compound, space group, case, functional, remark, result
reaction Hf(N(CH3)2)3(Cp)* → Hf(CH3NCH2)(N(CH3)2)2(Cp)* + H* on Si-terminated HfSi(210) (axes b < c < a), -, -, harmonic transition-state theory on optB88-vdW//rev-vdW-DF2, the same calculation in rev-vdW-DF2 missed its lab check on barriers; DFT didn't follow the whole path, decadic logarithm of the forward rate coefficient in s⁻¹ at 200 °C 3.6; decadic logarithm of the forward rate coefficient in s⁻¹ at 300 °C 5.1; decadic logarithm of the forward rate coefficient in s⁻¹ at 400 °C 6.1; log10 of the reverse reaction rate per site in s⁻¹ at unit coverages and 300 °C 3.1; log10 of the reactive sticking coefficient at 300 °C -0.8
Mg_2 cluster on the clean MgO(100) surface, -, "lowest-energy structure found, unreacted with the surface", r²SCAN+rVV10, this method missed its lab check, island binding energy per atom with respect to well-separated adatoms (> 0 if bound) 0.03 eV; energy cost of splitting off one atom as an isolated adatom 0.05 eV; energy per atom relative to the bulk metal 1.24 eV; Eb/n relative to isolated gas-phase atoms (positive = bound) 0.58 eV
dimer-reconstructed Si(100)-(2×1) surface with each dimer atom capped by one Cl, -, "etch step (*Si)SiCl3 + *Si-Cl → *Si-*Si + SiCl4(g), where the two that stay were already bonded before the step (SiCl4 leaving, with a neighbour's Cl; once the site has reacted with 2 Cl2; Ge in place of one of the site's Si neighbours), lateral cell area of 1.18 nm²", HSE06-D3(BJ)//r²SCAN+rVV10, r2SCAN+rVV10 missed its lab check on barriers; includes the strain of a crowded layer; other bonds change too, "activation energy from an intermediate 0.69 eV; barrier for the reverse step, starting from the adsorbed products 1.47 eV"
gas-phase dissociative ionization e⁻ + GeCl3(OMe) → GeCl2(OMe)⁺ + Cl + 2 e⁻, -, -, CCSD(T)//ωB97X-D3(BJ), not checked against measurements, thermochemical threshold Eth(0 K) 11.89 eV
W, "Pm3̄n, cubic", "substitutional Ir dopant, lowest-energy inequivalent site", PBEsol on r²SCAN geometries, not checked against measurements, heat of solution of Ir from bulk iridium -0.54 eV
TaSi₂, "P6₂22, hexagonal", "C40 structure, uniaxial tension along [101̄0], all other stress components relaxed", DFT-r2SCAN, -, E_strain at tensile strain ε = 15% 222.9 meV atom⁻¹; E_strain at tensile strain ε = 17.5% 277.3 meV atom⁻¹
TS1 of aqueous In-As oxidation by H₂O₂ in the InAs cluster model In(OH)₂(H₂O)-AsH₂, -, "1 further explicit water, etchant at 1 mol/L, multistep oxidation; at this point: As-O forms and O-O breaks", B3LYP-D4/C-PCM, -, In–As distance to the leaving group 2.613 Å; unsigned wavenumber of the imaginary mode 511 cm⁻¹
gaseous Ni(SiClF2)(tmeda)Cl, -, tmeda: tetramethylethylenediamine, PW6B95-D3(BJ)//ωB97X-D3(BJ), -, relative energy of the triplet state (singlet taken as zero) 6.4 kJ/mol
polar orthorhombic (Pca21) Hf0.5Zr0.5O2 with Ba on 3.12% of the cation sites and compensating vacancies on 1.56% of the O sites, -, "(111) film at +2% biaxial strain, one quasi-random Zr16Hf15BaO63 cell, lowest unconstrained path found for polarization reversal in 32 formula units", r²SCAN+rVV10, not checked against measurements; the saddle is unconfirmed, polarisation switching barrier 25.5 meV per formula unit
wurtzite AlN, "P6₃mc, hexagonal", "Al-site Os, spin magnetic moments of 2 and 3 μB in charge states -1 and -2, respectively", DD-r²SCAN, -, total mass-weighted distortion ΔQ (-1/-2) 8.53 amu^½ Å; maximum atomic displacement between charge states -1 and -2 0.56 Å
ZrC, "Fm3̄m, cubic", Cd interstitial migration, DFT-r2SCAN, not checked against measurements, "3D migration barrier 2.84 eV; solution energy at the highest saddle point, relative to bulk Cd 10.78 eV; true interstitial energy above the ground-state configuration on a host lattice site 1.64 eV; interstitial migration energy Em along a path that never takes a substitutional site 1.21 eV"
a-Si₃N₄ surface model with 4.3 NH₂ sites and 4.3 NH sites per nm², -, "etch step (*N)2SiF2 + HF(g) + HF(g) → (*N)SiF3 + *NH + HF(g) (HF breaking the Si-N back bond, with a second HF as the proton's relay; once the site has reacted with 1 HF), central Si with r(Si–F) = 1.59, 1.60 Å and r(Si–N) = 1.71, 1.73 Å before reaction, scissile bond 1.71 Å, A_cell = 1.16 nm²", r²SCAN+rVV10, "a proton is already shared or passed in the adsorbed state; one patch of a glass that a learned potential made; one site of one small amorphous model; the surface is metastable, as it has a lower form", "ΔE_ZPE, adsorbed reactant to TS -0.07 eV; E_coads(with ZPE) − E_coads(without ZPE) for both molecules before reaction 0.21 eV"
amorphous In-Ga mixed oxide with a molar In-to-Ga ratio of 1:5, -, "Ga atom (bonded to 4 O; 3.47 Å from the defect) at interstitial H (charge -1; as H on metal; nearest metals Ga at 1.6 Å, Ga at 2.9 Å, In at 3.4 Å, In at 3.4 Å and Ga at 3.5 Å)", HSE06 on r²SCAN geometries, such values missed their lab check; a learned potential made the glass; usually not the lowest form at this charge, C_Q (e²qQ/h) of ⁷¹Ga -16.9 MHz
WC, P-6m2, "N trapped at a vacancy of C, N next to 6 W and 2 C, including the vacancy's formation, N taken from N2 gas, removed C referred to the pure element", RPBE on rescaled r²SCAN geometries, not checked against measurements, heat of solution without zero-point correction -0.56 eV; heat of solution with the ZPE correction calculated in r2SCAN -0.54 eV
"HfO₂ (polar orthorhombic, No. 29) doped with Sc on 6.25% of cation sites and H on 3.12% of anion sites", -, "0 GPa, Hf₃₀Sc₂O₆₂H₂ quasirandom supercell, single configuration, single domain, 1-axis on the long axis, 3-axis on the polarization vector as defined from cubic fluorite", DFT (LDA), not checked against measurements, e33 -1.34 C/m2; e31 -1.18 C/m2; e32 -1.32 C/m2; e15 -0.16 C/m2; e24 0.62 C/m2
4H-SiC, -, "Ti–O complex (Ti(Si)–Oᵢ), 4H polytype, charge +1, spin 1/2, on the quasi-cubic site of Si, about Cs symmetry, nucleus: C with 4 Si at 1.88 to 1.89 Å, 2.9 Å from the atom with the most spin, mean of 2 alike", r²SCAN on HSE06 geometries, -, net spin within the atom's Voronoi cell 0.044 electrons
"loss of one H atom from adsorbed CH₃CHCH₂ to the Al/Ru-terminated RuAl(110) surface, leaving CH₃CHCH* and H*", -, -, optB88-vdW//rev-vdW-DF2, the same calculation in rev-vdW-DF2 missed its lab check, transition-state energy relative to the adsorbed reactant 0.29 eV; TS energy vs. gas-phase reactant -0.98 eV
MoO₂Br₂* → MoO₂Br* + Br* on Mo(321) already carrying 7.2 × 10¹⁴ CH₃/cm², -, simulation cell of 1.11 nm² in the surface plane, optB88-vdW//rev-vdW-DF2, "the same calculation in rev-vdW-DF2 missed its lab check on clean surfaces' barriers; the layer rearranges into a higher form than its reference, and a lower one may exist; the search may have missed a lower arrangement of the layer; further bonds break past the saddle", transition-state energy relative to the adsorbed reactant 0.65 eV; TS energy vs. gas-phase reactant -2.84 eV
ZrO₂ in the polar orthorhombic Pca2_1 structure with S substituted on 1.56% of the anion sites, -, "zero external stress, Zr₃₂O₆₃S periodic cell, one domain, index 1 for the long axis and 3 for the polar axis, pointing along P relative to fluorite", DFT (LDA), not checked against measurements, elastic constant C44 84 GPa; elastic constant C55 94 GPa; elastic constant C66 127 GPa
IrSi, Pnma, He trapped at a vacancy of Ir, r²SCAN+rVV10 on rescaled r²SCAN geometries, not checked against measurements, log₁₀(N_vac/N_host) for a trapped He fraction of 0.5 at T = 100 °C -26.9; log₁₀(N_vac/N_host) for a trapped He fraction of 0.5 at T = 400 °C -15.2; log₁₀(N_vac/N_host) for a trapped He fraction of 0.5 at T = 800 °C -9.8
SiH4 adsorbed on Ru(10-15) precovered with 5.9 Si per nm², -, 1.35 nm² cell, RPBE//rev-vdW-DF2, the same calculation in rev-vdW-DF2 missed its lab check on clean surfaces; it may split as it lands, "surface binding energy of the adsorbate, Eb (negative if bound) -1.21 eV"
alpha-Al₂O₃, "R3̄c, rhombohedral", "Al-site Na, spin magnetic moments of 3 and 2 μB in charge states +1 and 0, respectively", HISS, the spin is unsure, total mass-weighted distortion ΔQ (+1/0) 1.54 amu^½ Å; maximum atomic displacement between charge states +1 and 0 0.14 Å
amorphous Ga-Zn mixed oxide with a molar Ga-to-Zn ratio of 1:1, -, "Ga atom (bonded to 4 O at 1.84 to 1.92 Å), pristine, quenched model 4", r²SCAN with semicore states, such values missed their lab check; a learned potential made the glass, C_Q (e²qQ/h) of ⁷¹Ga 16.7 MHz
bare Cu(111), -, "Si atom (bonded to 3 H and N, and to 2 Cu of the surface) of intact adsorbed (di-sec-butylamino)silane, coverage 1.14 per nm²", r²SCAN+rVV10, -, smallest bond length d(Si–H) 1.49 Å; longest Si-H bond distance 1.67 Å; Si–N bond length 1.75 Å; shortest Si–Cu bond length to the surface 2.35 Å; Si-Cu bond length to surface (max) 2.37 Å; height h above the top non-H atom of the adsorbate-free slab 2.0 Å